Crystal	Space group	Case	Theory	Remark	Result	expt.
trigonal AsHgSb	P3m1, No. 156	-	vdW-DF3-opt1	-	isotropic shear modulus μ (Hill approximation) 15.52 GPa; Young's modulus (Voigt–Reuss–Hill average) 39.95 GPa; elastic stiffness c11 70.48 GPa; elastic stiffness c12 15.09 GPa; elastic stiffness c13 22.35 GPa; elastic stiffness c33 33.93 GPa	-
tetragonal HgSeSn2Te2	I4/mmm, No. 139	-	SevenNet-l3i5 (machine-learned potential)	-	isotropic shear modulus μ (Hill approximation) 11.27 GPa; Young's modulus (Voigt–Reuss–Hill average) 29.15 GPa; elastic stiffness c11 44.08 GPa; elastic stiffness c12 23.33 GPa; elastic stiffness c13 -1.40 GPa; elastic stiffness c33 83.34 GPa	-
tetragonal Al5Co4Rh	P4/mmm, No. 123	-	MACE-MPA-0 (machine-learned potential)	-	isotropic shear modulus μ (Hill approximation) 111.8 GPa; Young's modulus (Voigt–Reuss–Hill average) 280.9 GPa; elastic stiffness c11 314.3 GPa; elastic stiffness c12 128.6 GPa; elastic stiffness c13 135.1 GPa; elastic stiffness c33 299.2 GPa	-
rhombohedral GeMo3Nb3Pb	R3, No. 146	-	PET-OMAD-S (machine-learned potential)	-	isotropic shear modulus μ (Hill approximation) 82.35 GPa; Young's modulus (Voigt–Reuss–Hill average) 215.3 GPa; elastic stiffness c11 292.9 GPa; elastic stiffness c12 129.2 GPa; elastic stiffness c13 138.2 GPa; elastic stiffness c33 281.7 GPa	-
tetragonal Ir2Si2Sr	I4/mmm, No. 139	-	PET-OMAD-S (machine-learned potential)	-	isotropic shear modulus μ (Hill approximation) 86.04 GPa; Young's modulus (Voigt–Reuss–Hill average) 206.7 GPa; elastic stiffness c11 261.8 GPa; elastic stiffness c12 94.67 GPa; elastic stiffness c13 62.94 GPa; elastic stiffness c33 137.7 GPa	-
tetragonal Cs2MgP2Pb	P-4m2, No. 115	-	PET-OMat-S (machine-learned potential)	-	isotropic shear modulus μ (Hill approximation) 5.93 GPa; Young's modulus (Voigt–Reuss–Hill average) 15.98 GPa; elastic stiffness c11 30.56 GPa; elastic stiffness c12 27.94 GPa; elastic stiffness c13 10.86 GPa; elastic stiffness c33 16.62 GPa	-
SnGeO4	I41/amd	-	PET-OMat-S+D3(BJ) (machine-learned potential)	-	isotropic shear modulus μ (Hill approximation) 70.88 GPa; Young's modulus (Voigt–Reuss–Hill average) 187.9 GPa; elastic stiffness c11 309.5 GPa; elastic stiffness c12 70.66 GPa; elastic stiffness c13 125.1 GPa; elastic stiffness c33 379.3 GPa	-
hexagonal AuIn2Ni3	P6/mmm, No. 191	-	PET-OMat-S (machine-learned potential)	-	isotropic shear modulus μ (Hill approximation) 36.26 GPa; Young's modulus (Voigt–Reuss–Hill average) 97.91 GPa; elastic stiffness c11 165.0 GPa; elastic stiffness c12 100.8 GPa; elastic stiffness c13 67.83 GPa; elastic stiffness c33 178.4 GPa	-
TiTaCr2C4	R-3m	-	PET-OMat-S (machine-learned potential)	-	isotropic shear modulus μ (Hill approximation) 144.5 GPa; Young's modulus (Voigt–Reuss–Hill average) 362.0 GPa; elastic stiffness c11 428.0 GPa; elastic stiffness c12 147.2 GPa; elastic stiffness c13 158.8 GPa; elastic stiffness c33 408.3 GPa	-
BeO	Fm-3m	-	N12	-	isotropic shear modulus μ (Hill approximation) 189.8 GPa; Young's modulus (Voigt–Reuss–Hill average) 456.5 GPa; elastic stiffness c11 368.6 GPa; elastic stiffness c12 199.2 GPa; elastic stiffness c44 323.0 GPa	BeO (P63mc): Young's modulus 345 GPa; BeO (bromellite, P63mc): shear modulus 161.8 GPa (ultrasonic)
TaNb2Ni2Al7	Cm	-	MACE-MPA-0 (machine-learned potential)	-	isotropic shear modulus μ (Hill approximation) 75.80 GPa; Young's modulus (Voigt–Reuss–Hill average) 196.2 GPa; Poisson's ratio from the Hill-averaged bulk and shear moduli 0.294; polycrystalline longitudinal sound velocity 6.491 km/s; aggregate shear-wave velocity V_S 3.504 km/s; elastic-constant Debye temperature T_D 471.3 K	-
monoclinic Cd4GeHfO8	C2/m, No. 12	-	SevenNet-l3i5 (machine-learned potential)	-	isotropic shear modulus μ (Hill approximation) 38.53 GPa; Young's modulus (Voigt–Reuss–Hill average) 104.7 GPa; Poisson's ratio from the Hill-averaged bulk and shear moduli 0.359; polycrystalline longitudinal sound velocity 4.994 km/s; aggregate shear-wave velocity V_S 2.341 km/s; elastic-constant Debye temperature T_D 325.7 K	-
monoclinic NbTa2W5	Pm, No. 6	-	MACE-MPA-0 (machine-learned potential)	-	isotropic shear modulus μ (Hill approximation) 110.0 GPa; Young's modulus (Voigt–Reuss–Hill average) 295.1 GPa; Poisson's ratio from the Hill-averaged bulk and shear moduli 0.342; polycrystalline longitudinal sound velocity 5.186 km/s; aggregate shear-wave velocity V_S 2.545 km/s; elastic-constant Debye temperature T_D 332.2 K	-
Ti2WAl3	Cmmm	-	PET-OMat-S (machine-learned potential)	-	isotropic shear modulus μ (Hill approximation) 68.78 GPa; Young's modulus (Voigt–Reuss–Hill average) 176.0 GPa; Poisson's ratio from the Hill-averaged bulk and shear moduli 0.280; polycrystalline longitudinal sound velocity 5.979 km/s; aggregate shear-wave velocity V_S 3.307 km/s; elastic-constant Debye temperature T_D 436.6 K	-
rhombohedral AgAl4CoRh2	R-3m, No. 166	-	MACE-MPA-0 (machine-learned potential)	-	isotropic shear modulus μ (Hill approximation) 60.24 GPa; Young's modulus (Voigt–Reuss–Hill average) 160.8 GPa; elastic stiffness c11 273.5 GPa; elastic stiffness c12 125.0 GPa; elastic stiffness c13 108.3 GPa; elastic stiffness c33 237.8 GPa	-
rhombohedral Cd3Se4Te4Zn5	R3m, No. 160	-	PET-OMAD-S (machine-learned potential)	-	isotropic shear modulus μ (Hill approximation) 19.16 GPa; Young's modulus (Voigt–Reuss–Hill average) 50.90 GPa; elastic stiffness c11 76.00 GPa; elastic stiffness c12 34.39 GPa; elastic stiffness c13 33.07 GPa; elastic stiffness c33 93.55 GPa	-
trigonal GeSi10Sn	P3m1, No. 156	-	SevenNet-0 (machine-learned potential)	-	isotropic shear modulus μ (Hill approximation) 36.50 GPa; Young's modulus (Voigt–Reuss–Hill average) 94.44 GPa; elastic stiffness c11 131.6 GPa; elastic stiffness c12 53.38 GPa; elastic stiffness c13 48.69 GPa; elastic stiffness c33 122.5 GPa	-
tetragonal Pd4W	I4/m, No. 87	-	EAM (force field)	-	isotropic shear modulus μ (Hill approximation) 35.33 GPa; Young's modulus (Voigt–Reuss–Hill average) 98.69 GPa; elastic stiffness c11 197.1 GPa; elastic stiffness c12 135.5 GPa; elastic stiffness c13 147.6 GPa; elastic stiffness c33 177.7 GPa	-
orthorhombic AsCaFePRh	Imm2, No. 44	-	PET-OMat-S (machine-learned potential)	-	isotropic shear modulus μ (Hill approximation) 40.05 GPa; Young's modulus (Voigt–Reuss–Hill average) 99.97 GPa; Poisson's ratio from the Hill-averaged bulk and shear moduli 0.248; polycrystalline longitudinal sound velocity 4.432 km/s; aggregate shear-wave velocity V_S 2.565 km/s; elastic-constant Debye temperature T_D 332.1 K	-
tetragonal BiGaHf2Pd2	P-4m2, No. 115	-	vdW-DF3-opt1	-	isotropic shear modulus μ (Hill approximation) 50.77 GPa; Young's modulus (Voigt–Reuss–Hill average) 134.6 GPa; elastic stiffness c11 204.9 GPa; elastic stiffness c12 78.23 GPa; elastic stiffness c13 101.7 GPa	-
tetragonal Au4Cu	I4/mmm, No. 139	-	EAM (force field)	-	isotropic shear modulus μ (Hill approximation) 31.95 GPa; Young's modulus (Voigt–Reuss–Hill average) 89.66 GPa; Poisson's ratio from the Hill-averaged bulk and shear moduli 0.403; polycrystalline longitudinal sound velocity 3.333 km/s; aggregate shear-wave velocity V_S 1.343 km/s; elastic-constant Debye temperature T_D 179.9 K	-
Cs2BaCd2Se4	C2/m	-	PBEsol	-	isotropic shear modulus μ (Hill approximation) 11.92 GPa; Young's modulus (Voigt–Reuss–Hill average) 29.91 GPa; Poisson's ratio from the Hill-averaged bulk and shear moduli 0.254; polycrystalline longitudinal sound velocity 2.666 km/s; aggregate shear-wave velocity V_S 1.530 km/s	-
trigonal SeTl2	P-3m1, No. 164	fixed In2Se cell	MACE-MPA-0 (machine-learned potential)	-	isotropic shear modulus μ (Hill approximation) 11.67 GPa; Young's modulus (Voigt–Reuss–Hill average) 31.70 GPa; elastic stiffness c11 52.57 GPa; elastic stiffness c12 20.96 GPa; elastic stiffness c13 35.72 GPa; elastic stiffness c33 51.72 GPa	-
monoclinic V2W5	C2/m, No. 12	-	MACE-MPA-0 (machine-learned potential)	-	isotropic shear modulus μ (Hill approximation) 112.9 GPa; Young's modulus (Voigt–Reuss–Hill average) 303.3 GPa; Poisson's ratio from the Hill-averaged bulk and shear moduli 0.343; polycrystalline longitudinal sound velocity 5.481 km/s; aggregate shear-wave velocity V_S 2.680 km/s; elastic-constant Debye temperature T_D 360.2 K	-
tetragonal FeLuSi	P4/nmm, No. 129	-	PET-OMat-S (machine-learned potential)	-	isotropic shear modulus μ (Hill approximation) 55.62 GPa; Young's modulus (Voigt–Reuss–Hill average) 140.6 GPa; ΔE (vs. Pnma phase) -26.76 meV atom⁻¹; Poisson's ratio from the Hill-averaged bulk and shear moduli 0.264; polycrystalline longitudinal sound velocity 4.506 km/s; aggregate shear-wave velocity V_S 2.551 km/s	-
tetragonal CrPt12Sn3	P4/mmm, No. 123	-	SevenNet-l3i5 (machine-learned potential)	-	isotropic shear modulus μ (Hill approximation) 47.00 GPa; Young's modulus (Voigt–Reuss–Hill average) 131.0 GPa; elastic stiffness c11 270.0 GPa; elastic stiffness c12 180.0 GPa; elastic stiffness c13 174.8 GPa; elastic stiffness c33 245.5 GPa	-
tetragonal Ni6SiV	P4/mmm, No. 123	-	MACE-MPA-0 (machine-learned potential)	-	isotropic shear modulus μ (Hill approximation) 106.9 GPa; Young's modulus (Voigt–Reuss–Hill average) 275.2 GPa; elastic stiffness c11 330.8 GPa; elastic stiffness c12 160.5 GPa; elastic stiffness c13 165.6 GPa; elastic stiffness c33 300.8 GPa	-
orthorhombic InIr2O7Y	Imma, No. 74	-	SevenNet-l3i5 (machine-learned potential)	-	isotropic shear modulus μ (Hill approximation) 78.39 GPa; Young's modulus (Voigt–Reuss–Hill average) 206.8 GPa; Poisson's ratio from the Hill-averaged bulk and shear moduli 0.319; polycrystalline longitudinal sound velocity 5.796 km/s; aggregate shear-wave velocity V_S 2.988 km/s; elastic-constant Debye temperature T_D 434.6 K	-
BaSrMgGa2Sb4	Cm	-	SevenNet-l3i5 (machine-learned potential)	doubtful: it relaxed to a cell whose proportions differ from the given one's by over 8%	isotropic shear modulus μ (Hill approximation) 9.25 GPa; Young's modulus (Voigt–Reuss–Hill average) 25.19 GPa; Poisson's ratio from the Hill-averaged bulk and shear moduli 0.361; polycrystalline longitudinal sound velocity 2.805 km/s; aggregate shear-wave velocity V_S 1.307 km/s; elastic-constant Debye temperature T_D 141.3 K	-
orthorhombic As2Ga3InN2	Cmm2, No. 35	-	PET-OMAD-S (machine-learned potential)	-	isotropic shear modulus μ (Hill approximation) 41.95 GPa; Young's modulus (Voigt–Reuss–Hill average) 109.8 GPa; Poisson's ratio from the Hill-averaged bulk and shear moduli 0.309; Vickers hardness predicted by an empirical model 6.334 GPa; polycrystalline longitudinal sound velocity 5.054 km/s; aggregate shear-wave velocity V_S 2.658 km/s	-
trigonal S8Sn2TaW	P3m1, No. 156	fixed TaWV2S8 cell	r²SCAN+D3(BJ)	doubtful: the result may have an error that comes from the set-up or the analysis	isotropic shear modulus μ (Hill approximation) 28.41 GPa; Young's modulus (Voigt–Reuss–Hill average) 76.36 GPa; elastic stiffness c13 22.69 GPa; elastic stiffness c44 3.41 GPa	-
orthorhombic GaGeSc	Cmcm, No. 63	fixed ScSiGe cell	PET-OMat-S (machine-learned potential)	-	isotropic shear modulus μ (Hill approximation) 32.42 GPa; Young's modulus (Voigt–Reuss–Hill average) 86.86 GPa; Poisson's ratio from the Hill-averaged bulk and shear moduli 0.340; polycrystalline longitudinal sound velocity 4.793 km/s; aggregate shear-wave velocity V_S 2.362 km/s; elastic-constant Debye temperature T_D 302.1 K	-